DFT results

* Nb2CoAl3 in P63/mmc: r2SCAN E_f -0.48 eV per atom
* Br2Cl4Cs2Mn in I4/mmm, no. 139: LDA (remark: doubtful: it includes the strain energy of another functional's geometry) E_f -1.60 eV per atom
* TaRhNiZn in I-4m2: r2SCAN+rVV10 E_f -0.43 eV per atom
* MoPt4 in I4/mmm, no. 139: HSE06 (remark: doubtful: it includes the strain energy of another functional's geometry) E_f -0.23 eV per atom